Formula & Space group & System & Functional & WF [eV] \\
\hline
tetragonal TiMo$_{2}$ & #139 & (103) surface & DFT (PBE) & 4.57 \\
tetragonal Ca$_{2}$GaON & #129 & (111) surface & DFT (r2SCAN) & 3.26 \\
hexagonal CaAcNi$_{4}$ & #191 & (10$\bar{1}$2) surface & DFT (r2SCAN) & 3.39 \\
trigonal KPa$_{2}$As$_{3}$ & #164 & (0001) surface & DFT (PBE) & 1.24 \\